First-principles data

Calculations on the (221) surface of Sr(NO3)2 (Pa-3) with DFT-PBEsol yield a surface energy γ of 0.26 J m-2.
Calculations on the (31-2) surface of B14As3P11 (C2) with r2SCAN+rVV10 yield a surface energy γ of 2.18 J m-2.